[MACE-MPA-0 (machine-learned potential)] Fe16IrAu (No. 12): Hill-averaged shear modulus GH = 78.41 GPa, E_Hill = 206.2 GPa, highest Gamma-point phonon wavenumber of the calculated cell = 261.6 cm⁻¹, alloy formation enthalpy from the I4/mmm parent compounds Fe8Ir and Fe8Au = 4.524 meV per atom, isotropic Poisson ratio (VRH) = 0.315, longitudinal wave speed cL in a polycrystal = 5.537 km s⁻¹
[PET-OMat-S (machine-learned potential)] LaIr2Al3 (No. 63): Hill-averaged shear modulus GH = 47.72 GPa, E_Hill = 126.3 GPa, isotropic Poisson ratio (VRH) = 0.323, longitudinal wave speed cL in a polycrystal = 4.506 km s⁻¹, transverse wave speed cT in a polycrystalline solid = 2.304 km s⁻¹, Debye temperature (elastic) = 290.0 K
[SevenNet-l3i5 (machine-learned potential)] Ti3Ta2C4 (No. 12): Hill-averaged shear modulus GH = 122.9 GPa, E_Hill = 309.7 GPa, isotropic Poisson ratio (VRH) = 0.261, longitudinal wave speed cL in a polycrystal = 6.575 km s⁻¹, transverse wave speed cT in a polycrystalline solid = 3.742 km s⁻¹, Debye temperature (elastic) = 546.4 K
[PET-OMat-S (machine-learned potential)] La2NiN2 (No. 69): Hill-averaged shear modulus GH = 51.41 GPa, E_Hill = 133.2 GPa, elastic stiffness constant C11 = 179.3 GPa, elastic stiffness constant C12 = 71.71 GPa, elastic stiffness constant C13 = 59.25 GPa, elastic stiffness constant C33 = 240.9 GPa
[SevenNet-0 (machine-learned potential)] Zn2HfGeO6 (No. 146): Hill-averaged shear modulus GH = 32.52 GPa, E_Hill = 90.81 GPa, highest Gamma-point phonon wavenumber of the calculated cell = 647.0 cm⁻¹, alloy formation enthalpy from the R-3 parent compounds ZnGeO3 and ZnHfO3 = 27.30 meV per atom, isotropic Poisson ratio (VRH) = 0.396, longitudinal wave speed cL in a polycrystal = 5.149 km s⁻¹
[PET-OMat-S (machine-learned potential)] SrZnGa3 (No. 42): Hill-averaged shear modulus GH = 19.37 GPa, E_Hill = 50.54 GPa, isotropic Poisson ratio (VRH) = 0.304, longitudinal wave speed cL in a polycrystal = 3.502 km s⁻¹, transverse wave speed cT in a polycrystalline solid = 1.858 km s⁻¹, Debye temperature (elastic) = 222.6 K
[PET-OMat-S (machine-learned potential)] MgAgBi (F-43m): Hill-averaged shear modulus GH = 15.02 GPa, E_Hill = 40.97 GPa, elastic stiffness constant C11 = 63.51 GPa, elastic stiffness constant C12 = 43.35 GPa, elastic stiffness constant C44 = 19.63 GPa, isotropic Poisson ratio (VRH) = 0.364
[rVV10] SnHfSe3 (No. 11): Hill-averaged shear modulus GH = 14.62 GPa, E_Hill = 38.07 GPa, isotropic Poisson ratio (VRH) = 0.302